First-principles data

Sc3TiIr4 in P4/mmm, neutral V_Ti center, 32-atom supercell, referenced to the pure elements / PET-OMat-S (machine-learned potential) / defect formation energy 3.16 eV
Zr7TaC4N4 in Pm / PBEsol / bulk elastic modulus 256 GPa
Au8In2SnPbSb4 in Cmmm / HSE06 / N(E) within ~0.4 eV of E_F 0.377 states/eV per atom / ΔH_mix relative to Au4InSnSb2 (I4/mmm) and Au4InPbSb2 (I4/mmm) -1.818 meV/atom
Ga7Al3 in P-1, Li_Ga center (site 4 of 4), substitution level 1/28 / LDA (remark: doubtful: the cells may differ in a second way, such as a distortion that only some of them made, so their differences needn't come from the stated change) / N(E) within ~0.4 eV of E_F 0.362 states/eV per atom
MnP-type PdSi in Pnma, Li substituting for Pd, 1 in 16 / HSE06 / N(E) within ~0.4 eV of E_F 0.226 states/eV per atom
blossite (copper(II) pyrovanadate), (010) face, film thickness 10.2 Å / HISS (remark: not the ground state) / ionization energy 8.51 eV
HgZn4STe4 in F222 / Stillinger-Weber (force field) / average volume per atom 27.4 A^3/atom
Cs2SnHg2Te4 (100) in C2/m, film thickness 8.1 Å / vdW-DF3-opt2 (remark: doubtful: it includes the strain energy of another functional's geometry) / surface energy 0.28 J/m^2
AlTiSiN (10-10) in P6_3mc, film thickness 12.3 Å / LDA (remark: doubtful: a label or description may not fit the structure that was computed) / work function Φ 3.77 eV
Sb2CrS6 in P-1, Se_S center (next to 1 Cr and 2 Sb), substitution level 1/24 / r2SCAN+rVV10 (remark: doubtful: the average over energy may be far from the value at the Fermi level itself, and can even change the other way) / spin polarization near the Fermi level -13.48 %
SbAlTe3 (010) in P2_1/m, film thickness 4.0 Å / SCAN / electron affinity 3.81 eV
LaNiO3 (010) in C2/c, film thickness 8.2 Å / PBEsol / net magnetic moment μ 0.02 μ_B/atom